{"formula": "gaseous Co(CO)3(NO)", "case": "name: tricarbonyl(nitrosyl)cobalt", "xc": "ωB97M-V without VV10//ωB97X-D3(BJ)", "remark": "spin-contaminated", "dipole moment μ [D]": 1.07}
{"formula": "an isolated pair of neutral P and Ir atoms", "case": "lowest electronic state found, positive if the Ir end is positive", "xc": "scalar-relativistic r2SCAN", "dipole moment at R = 0.6 Å [D]": 0.52, "dipole moment at R = 0.7 Å [D]": 1.52, "dipole moment at R = 0.8 Å [D]": 1.71, "dipole moment at R = 0.9 Å [D]": 3.20, "dipole moment at R = 1 Å [D]": -1.38, "dipole moment at R = 1.1 Å [D]": -0.93}
{"formula": "gaseous Zn(C7H9N)2(C5H9OS)2 (C7H9N has SMILES Cc1cncc(C)c1, C5H9OS has SMILES CC(C)(C)C(=O)[S-])", "case": "from the crystal with space group P-1, 2 formula units per primitive cell, an ordered model of a disordered crystal", "xc": "rev-vdW-DF2", "μ [D]": 6.59, "mean bond length ⟨d(Zn–S)⟩ [angstrom]": 2.304, "mean bond length ⟨d(Zn–N)⟩ [angstrom]": 2.080}
{"formula": "isolated neutral N–Pb diatomic system", "case": "lowest state found, positive when the dipole vector (− to +) points toward Pb", "xc": "scalar-relativistic r2SCAN", "dipole moment at R = 0.5 Å [D]": 3.46, "dipole moment at R = 0.6 Å [D]": 3.42, "dipole moment at R = 0.7 Å [D]": 3.53, "dipole moment at R = 0.8 Å [D]": -0.86, "dipole moment at R = 0.9 Å [D]": -0.75, "dipole moment at R = 1 Å [D]": -2.70}
{"formula": "gaseous NiCl2(py)", "case": "name: dichloro(pyridine)nickel", "xc": "ωB97M-V without VV10//ωB97X-D3(BJ)", "dipole moment μ [D]": 7.64}
{"formula": "isolated neutral B–Se diatomic system", "case": "lowest state found, positive when the dipole vector (− to +) points toward Se", "xc": "scalar-relativistic r2SCAN", "dipole moment at R = 1.4 Å [D]": 0.29, "dipole moment at R = 1.5 Å [D]": 0.08}
{"formula": "gaseous Ir(acac)3", "case": "acac: acetylacetonate", "xc": "ωB97X-D3(BJ)", "μ [D]": 0.00}
{"formula": "an isolated pair of neutral Zr and Lu atoms", "case": "lowest electronic state found, positive if the Lu end is positive", "xc": "scalar-relativistic r2SCAN", "dipole moment at R = 1.4 Å [D]": -0.21, "dipole moment at R = 1.5 Å [D]": -0.15, "dipole moment at R = 1.6 Å [D]": -0.05, "dipole moment at R = 1.8 Å [D]": 0.04, "dipole moment at R = 2 Å [D]": -0.87, "dipole moment at R = 2.2 Å [D]": -1.37}
{"formula": "gaseous IF4", "case": "name: iodine tetrafluoride", "xc": "ωB97M-V without VV10//ωB97X-D3(BJ)", "dipole moment μ [D]": 1.39}
{"formula": "isolated neutral Ne–Sr diatomic system", "case": "lowest state found, positive when the dipole vector (− to +) points toward Sr", "xc": "scalar-relativistic r2SCAN", "dipole moment at R = 1.8 Å [D]": -1.39, "dipole moment at R = 2 Å [D]": -1.62, "dipole moment at R = 2.2 Å [D]": -1.75, "dipole moment at R = 2.4 Å [D]": -1.76, "dipole moment at R = 2.6 Å [D]": -1.66, "dipole moment at R = 2.8 Å [D]": -1.47}
{"formula": "isolated neutral Si–Co diatomic system", "case": "lowest state found, positive when the dipole vector (− to +) points toward Co", "xc": "scalar-relativistic r2SCAN", "dipole moment at R = 1.1 Å [D]": -1.53, "dipole moment at R = 1.2 Å [D]": -1.00, "dipole moment at R = 1.3 Å [D]": -0.39, "dipole moment at R = 1.4 Å [D]": 0.16, "dipole moment at R = 1.5 Å [D]": 0.22, "dipole moment at R = 1.6 Å [D]": 0.50}
{"formula": "isolated neutral V–Sr diatomic system", "case": "lowest state found, positive when the dipole vector (− to +) points toward Sr", "xc": "scalar-relativistic r2SCAN", "dipole moment at R = 0.25 Å [D]": 0.95, "dipole moment at R = 0.3 Å [D]": 1.64, "dipole moment at R = 0.35 Å [D]": 1.74, "dipole moment at R = 0.4 Å [D]": 1.69, "dipole moment at R = 0.45 Å [D]": 0.53, "dipole moment at R = 0.5 Å [D]": -1.11}
{"formula": "gaseous HfCp2(OtBu)2", "xc": "PBE0-D3(BJ)", "μ [D]": 0.29, "HOMO energy level [eV]": -6.07, "theoretical HOMO-LUMO separation [eV]": 5.79, "zero-point vibrational energy (ZPVE) [kJ mol⁻¹]": 1101.0, "standard molar entropy S°_m(298 K) [J/(mol K)]": 687, "harmonic ν̃ of the most intense IR band [1/cm]": 1233}
{"formula": "isolated neutral Fe–Cu diatomic system", "case": "lowest state found, positive when the dipole vector (− to +) points toward Cu", "xc": "scalar-relativistic r2SCAN", "dipole moment at R = 0.6 Å [D]": -0.37, "dipole moment at R = 0.7 Å [D]": -0.53, "dipole moment at R = 0.8 Å [D]": -0.85, "dipole moment at R = 0.9 Å [D]": -1.13, "dipole moment at R = 1 Å [D]": -0.60, "dipole moment at R = 1.1 Å [D]": -0.14}
{"formula": "gaseous WOCl4(SMe2)", "xc": "PBE0-D3(BJ)", "μ [D]": 4.50, "HOMO energy level [eV]": -7.71, "theoretical HOMO-LUMO separation [eV]": 3.27, "zero-point vibrational energy (ZPVE) [kJ mol⁻¹]": 227.4, "standard molar entropy S°_m(298 K) [J/(mol K)]": 506, "harmonic ν̃ of the most intense IR band [1/cm]": 366}
{"formula": "gaseous SnH3(NMe2)", "case": "name: (dimethylamido)trihydridotin", "xc": "ωB97M-V without VV10//ωB97X-D3(BJ)", "dipole moment μ [D]": 0.40}